Calculated properties

In2AlGaMg2O8 [Pm, no. 6], +3% strain applied along the [001] axis / PBE / calculated smallest direct gap: 2.213 eV
SnGe2SiO8 [Pmmn, no. 59] / r²SCAN / mean electron effective mass: 0.28 m_e